First-principles data

Mg$_3$Pt$_{12}$In intermetallic [#123] by r2SCAN → nearest neighbours (Mg–Pt) 2.77 Å, nearest neighbours (Pt–Pt) 2.77 Å, nearest neighbours (Pt–In) 2.79 Å
barium zinc silicide BaZnSi$_2$ [#62] by r2SCAN → nearest neighbours (Si–Si) 2.36 Å, nearest neighbours (Zn–Si) 2.54 Å, nearest neighbours (Ba–Si) 3.29 Å